formula  space group  case  method  remark  result
AgPd14Cr  P4/mmm  indium substituting for palladium (site 1 of 5), site fraction 1/28  PBEsol+DMFT  -  largest lasting moment of a d shell in the paramagnet 4.334 μB; largest instantaneous moment of a d shell 4.423 μB
Ni2SeS3  -  tellurium substituting for selenium in a sheet, site fraction 1/6  DFT (PBEsol)  doubtful  ionization energy 5.29 eV